With r²SCAN+rVV10, we obtain for Na5Ag2Cl7 (I4/mmm, No. 139) an enthalpy of formation of -1.72 eV/atom.
With PBE, we obtain for KLa2VO5 (I4/mcm, No. 140) a magnetic moment of 0.00 μB per atom.